## CuAl7 in P1, neutral C interstitial, supercell of 32 atoms
MS1 results
density of electronic states g(E) within roughly 0.4 eV on either side of the Fermi level: 0.351 states/eV per atom

## V2Ru3Ge2 in R3m
hybrid DFT (HSE06) results
theoretical band gap: 0.80 eV

## Ti2V10CrMo3 in Pmmm
hybrid DFT (HSE06) results
V/N: 13.7 Å³ per atom

## HfNb2C3 in P-3m1, (10-10) facet, 8.3 Å thin film
MS-PBEl results
remark: doubtful: it includes the strain energy of another functional's geometry
surface energy per unit area: 3.50 J m-2

## CdZnS2 in Pmn21, (110) surface, 3.4 Å film
r2SCAN+rVV10+SOC results
VBM depth below vacuum: 6.12 eV

## hexagonal pentaniobium trisilicide, substitutional Bi impurity at the Si site, 16.7% Bi substitution
DFT (r2SCAN) results
unit-cell parameter a: 7.674 Å
lattice parameter c: 5.279 Å
average distance from the impurity site to the 11 nearest atoms: 2.935 Å
change in average atomic volume: 4.553 %

## Y7Ga3N2 in P2/m, substitutional In impurity at the Ga site (12-fold site), 1 out of 6
DFT-PBEsol results
substitutional energy: -0.15 eV

## LaAuGa2Al4 in P4/mmm
r2SCAN+SOC results
density of electronic states g(E) within roughly 0.4 eV on either side of the Fermi level: 0.225 states/eV per atom

## Pt3TeS2Se3 in P3m1
DFT (r2SCAN) results
remark: doubtful
density of electronic states g(E) within roughly 0.4 eV on either side of the Fermi level: 0.212 states/eV per atom

## FeTaNbS6 in P1
BEEF-vdW results
ΔE_mix vs. Cm FeTa2S6 and Cm FeNb2S6: -0.400 meV per atom

## Mg2HgZnTe4 in P-4m2, In substituting for Zn, 1 in 4
MS-PBEl results
remark: doubtful: it includes the strain energy of another functional's geometry
substitutional energy: 0.63 eV

## Co2Pt2Cu in Imm2, (010) facet, 5.4 Å thin film
hybrid DFT (HSE06) results
magnetic moment per atom: 1.00 μB/atom

## NaAg2AsO4 in I-42m
MACE-MPA-0 (machine-learned potential) results
V/N: 16.1 Å³ per atom

## Ti3TaNb2Ru6 in P-3m1, neutral Ru vacancy (next to 4 Nb and 4 Ti), 36-atom supercell, elemental reference states
PET-OMat-S (machine-learned potential) results
E_f: 1.21 eV

## Zr2ZnIn in I4/mmm, (100) surface, 6.5 Å film
hybrid DFT (HSE06) results
remark: doubtful: it includes the strain energy of another functional's geometry
surface energy per unit area: 1.53 J m-2

## Li2UF8 in I4/mmm
DFT (r2SCAN) results
frequency of the highest optical mode at Γ in the computed cell: 590.7 cm⁻¹